According to HSE06+D3(BJ), BrCl₂NbO in C2/m, monoclinic (pressure: 4 GPa) has a theoretical band-gap energy of 3.04 eV. At the AM05 level, RbBrF2 in P63/mmc shows a ΔEf of -1.93 eV/atom. According to DFT-r2SCAN, BeMg₃Se₄ in I4̄2m, tetragonal has a mass density of 3.477 g/cm^3, a mean nearest-neighbor separation of 2.383 Å, an a of 5.768 Å, a length of lattice vector c of 11.42 Å and an average first-shell bond length around the Se site of 2.271 Å. According to DFT-PBEsol, CaPdO3 in Cmcm has an electron effective mass of 0.96 mₑ. At the MACE-MPA-0 (machine-learned potential) level, InLi₂Pt in P4/mmm, tetragonal shows a modulus of rigidity (Hill average) of 29.82 GPa, a modulus of elasticity (Hill average) of 76.91 GPa, an elastic tensor component C11 of 106.0 GPa, an elastic tensor component C12 of 78.02 GPa, an elastic tensor component C13 of 40.32 GPa and an elastic tensor component C33 of 62.90 GPa. At the DFT-PBEsol level, Au₂PdZn in P4mm, tetragonal shows a wavenumber of the lowest-lying optical phonon at the Brillouin zone centre (negative if imaginary) of 66.35 cm^-1, an e-ph resistivity at 300 K (I ∥ ab) of 5.081 μΩ cm, a ρc (phonon-limited, 300 K) of 4.271 μΩ cm, a λep of 0.210 and an electron MFP at 300 K of 24.01 nm. According to DFT-r2SCAN, Al₂InP₃ in Immm, orthorhombic has a density of states within about 0.2 eV of the Fermi energy of 0.391 states/eV per atom. At the vdW-DF-cx level, Ba₄CuZn in P4/mmm, tetragonal shows a theoretical band-gap energy of 0.00 eV.